Q: What does r2SCAN meta-GGA give for a (20-21) slab of BaAu5 in P6/mmm (remark: on (20−21), next to Au and Ba)?
A: The barrier to splitting adsorbed N2 in r2SCAN is 5.05 eV, the barrier to splitting gaseous N2 in r2SCAN is 4.87 eV, the energy of N2's fragments side by side in r2SCAN is 3.77 eV and the transition-state energy for splitting N2 in r2SCAN is 4.869 eV.

Q: What does GGA-PBEsol give for a (0001) slab of Hf5NiSn3 in P6_3/mcm (no spin) (remark: perhaps lowered by a distortion)?
A: The surface energy is 1.7 J/m².

Q: What does r2SCAN meta-GGA give for a (032) slab of W11Al4 in P-1?
A: The surface energy is 2.8 J/m².

Q: What does r2SCAN meta-GGA give for Mn3Co in Immm?
A: The bulk modulus is 113 GPa.